First-principles data

When GaRuO4 in P21/c is calculated with r2SCAN+rVV10, the total magnetic moment per atom is 0.0 μB per atom.
When Sc2VN3 in No. 71 is calculated with DFT-r2SCAN, the total magnetic moment per atom is 0.0 μB per atom.